Q: What does r2SCAN give for an O vacancy in amorphous InGaZnO4 (cooled at 3 K/ps) (168-atom sample no. 4) (remark: a learned potential made the glass; not checked against measurements)?
A: The ⟨E⟩ over all locally relaxed O sites minus E of the most stable configuration found, charge state +2 is 2.03 eV and the energy standard deviation over every O site, q = +2, local relaxation only is 0.67 eV.